Computed values

According to DFT-r2SCAN, Ce2CoIn8 [P4/mmm, #123] has a width of hyperbolic range of 0.00 eV and a mean interband ε2 from 800 to 2500 nm of 46.